Calculated properties

tetragonal LiBGeO₄ (#82) (-0.8% equibiaxial strain in (001)) was studied in r2SCAN+rVV10 (remark: doubtful), where its hole mass (harmonic mean over directions) equals 3.824 m_e.
Within DFT (LDA), 3C-carborundum (+3% equibiaxial strain in (110)) is found to have a hole mass (harmonic mean over directions) of 0.506 m_e. As measured, unstrained SiC (3C, F-43m) has a hole mass of 0.45 m_e.
cubic cesium strontium chloride (#221) was studied in mBJ (remark: doubtful), where its hole mass (harmonic mean over directions) equals 3.175 m_e.
cristobalite-type BPO4 (I-4) (at 4.5 GPa) was studied in PW91 (remark: doubtful), where its hole mass (harmonic mean over directions) equals 2.179 m_e.
Within LDA (VWN), tetragonal ZnBeS₂ (#115) (-3.6% axial strain along [001] at fixed cross-section) is found to have a hole mass (harmonic mean over directions) of 0.422 m_e.
Within DFT-r2SCAN, α-germanium(II) telluride (+1.6% (0001) biaxial strain, out-of-plane dimension fixed) is found to have a hole mass (harmonic mean over directions) of 0.228 m_e, an energy relative to the unstrained cell of 4.472 meV/atom and a mean in-plane stress, positive in tension of 1.690 GPa. When GeTe (R3m) is measured, the hole mass is 0.3 m_e (2e+20 carriers per cm³, density-of-states).
cubic Li₄H₃Cl (#221) was studied in DFT-PBE (remark: doubtful), where its hole mass (harmonic mean over directions) equals 1.442 m_e.
rock-salt calcium monosulfide was studied in r2SCAN+rVV10, where its hole mass (harmonic mean over directions) equals 0.515 m_e.
Within PBEsol+D3, B2AlN3 (I-4m2) is found to have a hole mass (harmonic mean over directions) of 0.805 m_e.
zinc-blende GaP (F-43m) (+1% biaxial strain in the (001) plane) was studied in DFT-PBE, where its hole mass (harmonic mean over directions) equals 0.206 m_e. In the lab, unstrained GaP (F-43m) shows a hole mass of 0.6 m_e (weighted average).
zinc-blende aluminum monophosphide was studied in DFT-PBEsol, where its hole mass (harmonic mean over directions) equals 0.343 m_e, its shear modulus (Hill average) equals 45.99 GPa, its Young's modulus (Hill average) equals 117.3 GPa, its elastic constant C11 equals 128.3 GPa and its elastic constant C12 equals 66.18 GPa.
sphalerite (zinc monosulfide) (+1.6% (001) biaxial strain, out-of-plane dimension fixed) was studied in rev-vdW-DF2, where its hole mass (harmonic mean over directions) equals 0.345 m_e, its energy relative to the unstrained cell equals 4.632 meV/atom and its mean in-plane stress, positive in tension equals 2.364 GPa. When unstrained ZnS (zincblende, F-43m) is measured, the hole mass is 0.59 m_e (300 K).